Simulation summary

Formula & Case & Functional & Remark & Ez in the film (+z along the out-of-plane polarization) [MV/cm] \\
\hline
tetragonal (P4mm) PbTiO3(001) sandwiched between SrO-terminated SrRuO3(001) electrodes under short-circuit conditions & TiO2-terminated film of 17 cation planes between cubic perovskite SrRuO3 electrodes strained to fit it, abrupt single-domain, a full Nb layer substituting the film's top terminal cations, P pointing toward the bottom electrode & r2SCAN+rVV10 & not checked against measurements; sensitive to the k-mesh; carriers spilled into the film in r2SCAN+rVV10, so barriers and fields reflect a pinned band edge, not the interface & -1.6 \\
a shorted capacitor of polar (Pca21) Hf0.5Zr0.5O2 (001) between Ti-ended TiN(111) electrodes & 8 cation planes thick, ordered alloy, rock-salt TiN strained to fit the film, abrupt single-domain model, polarization counted from cubic fluorite, with 1/2 O removed and 1/2 N added for each outermost cation at its top interface, polarized away from the top interface & PBEsol on r2SCAN+rVV10 geometries & not checked against measurements; the film became distorted at an interface & -3.6 \\